DFT results

K4Pd3S2 [P-3m1] by DFT-r2SCAN → compression modulus 28 GPa
Nb6PdZn [#200] by r2SCAN+rVV10 → compression modulus 185 GPa